DFT results

r2SCAN run on ScTi2Ni4Ge4 (Immm) finished: mean atomic volume = 14.1 Å³/atom